With r2SCAN, we obtain for an O atom (bonded to 2 In and 1 Ga; 2.61 Å from the defect) at interstitial H (charge -1; as H on metal; nearest metals Ga at 1.6 Å, In at 2.1 Å, In at 2.7 Å, Zn at 3.3 Å and In at 3.4 Å) in amorphous InGaZnO4 (a-InGaZnO4) (remark: such values missed their lab check; a learned potential made the glass; usually not the lowest form at this charge) a quadrupole coupling C_Q of ¹⁷O of 4.11 MHz and a field-gradient asymmetry η of 0.54.